PBEsol on HSE06 geometries gives a titanium interstitial (Ti_i) in GaAs (charge +2, spin 1, about C3v symmetry, nucleus: As with 4 Ga at 2.38 to 2.47 Å, 5.05 Å from the atom with the most spin, mean of 3 alike) (remark: the isotropic part lacks core polarization; in a test radical the isotropic part was over 25% off the all-electron value) an A_iso(⁷⁵As) of 13.3 MHz and a b(⁷⁵As) (anisotropic hf term, A∥ = a + 2b) of -0.31 MHz.